Calculated properties

[PET-MAD-S 1.6 (machine-learned potential)] GaN (#136), under 8 GPa pressure: mean lattice thermal conductivity at 300 K = 135.3 W/(m K), lattice thermal conductivity across the c axis at 300 K = 120.7 W/(m K), lattice thermal conductivity along the c axis at 300 K = 164.6 W/(m K), mean lattice thermal conductivity at 300 K with a single isotope of each element = 148.2 W/(m K) [measured: GaN (P63mc): thermal conductivity = 2 W/(cm K) (single crystal, 1e+18 carriers per cm³, in the basal plane, 298 K, n-type, laser flash); GaN (P63mc) at ambient pressure: thermal conductivity = 2 W/(cm K) (300 K), thermal conductivity = 200 W/(m K) (along c)]